{"formula": "Mg_Ir in Ir(100) (site depth 3.8 Å)", "xc": "rev-vdW-DF2", "remark": "this method missed its lab check on pure metals; the real surface reconstructs, unlike this one", "substitution energy (Mg taken from solid Mg, Ir returned to solid Ir) [eV]": -0.55}
{"formula": "one bromine atom incorporated on the titanium sublattice of Al3Ti at 4.0 Å below the aluminum-terminated (110) face", "case": "Br relaxes off the site", "xc": "BEEF-vdW on rescaled rev-vdW-DF2 geometries", "remark": "the same calculation in rev-vdW-DF2 missed its lab check on pure metals; a host atom moved far off its site", "substitution energy (Br taken from gaseous HBr minus ½ H2, Ti returned to solid Ti) [eV]": 3.42}
{"formula": "Sb_Si in PtSi(011) (Si-terminated, top-plane site)", "case": "axes b < a < c", "xc": "RPBE on rescaled rev-vdW-DF2 geometries", "remark": "the same calculation in rev-vdW-DF2 missed its lab check on pure metals", "substitution energy (Sb taken from gaseous SbH3 minus 3/2 H2, Si returned to solid Si) [eV]": -1.56, "segregation energy (from the like site 5.1 Å deep, negative if this site is favored) [eV]": -2.09}
{"formula": "one nitrogen atom incorporated on the silicon sublattice of ScSi at 0.4 Å below the scandium-terminated (010) face", "case": "axes c < a < b, N relaxes off the site", "xc": "BEEF-vdW on rescaled rev-vdW-DF2 geometries", "remark": "the same calculation in rev-vdW-DF2 missed its lab check on pure metals; run without spin, though it may be magnetic; a host atom moved far off its site", "substitution energy (N taken from gaseous NH3 minus 3/2 H2, Si returned to solid Si) [eV]": 1.10, "segregation energy (from the like site 5.4 Å deep, negative if this site is favored) [eV]": -0.68}
{"formula": "γ-TiAl(110) slab with one Cl-for-Al substitution in the top atomic layer of its Al-terminated surface", "case": "indices of the four-atom cell, Cl relaxes off the site", "xc": "rev-vdW-DF2", "remark": "this method missed its lab check on pure metals", "substitution energy (Cl taken from gaseous HCl minus ½ H2, Al returned to solid Al) [eV]": -0.47, "segregation energy (from the like site 5.5 Å deep, negative if this site is favored) [eV]": -2.65}
{"formula": "Ge in place of one N atom 0.8 Å below the N-terminated ε-TaN(10-11) surface", "case": "Ge relaxes off the site", "xc": "rev-vdW-DF2", "remark": "this method missed its lab check on pure metals", "substitution energy (Ge taken from solid Ge, N returned to gaseous NH3 minus 3/2 H2) [eV]": 1.50, "segregation energy (from the like site 4.8 Å deep, negative if this site is favored) [eV]": -4.92}
{"formula": "In in place of one Si atom in the top plane of the Ru/Si-terminated CsCl-type RuSi(110) surface", "xc": "RPBE on rescaled rev-vdW-DF2 geometries", "remark": "the same calculation in rev-vdW-DF2 missed its lab check on pure metals", "substitution energy (In taken from gaseous InH3 minus 3/2 H2, Si returned to solid Si) [eV]": -1.66, "segregation energy (from the like site 4.2 Å deep, negative if this site is favored) [eV]": -2.28}
{"formula": "substitutional P at the Ti site 3.1 Å below the Si/Ti-terminated TiSi(210) surface", "case": "axes b < c < a, P relaxes off the site", "xc": "rev-vdW-DF2", "remark": "this method missed its lab check on pure metals; metastable, as a structure with a displaced host atom lies lower", "substitution energy (P taken from gaseous PH3 minus 3/2 H2, Ti returned to solid Ti) [eV]": 2.50, "segregation energy (from the like site 5.1 Å deep, negative if this site is favored) [eV]": -0.67}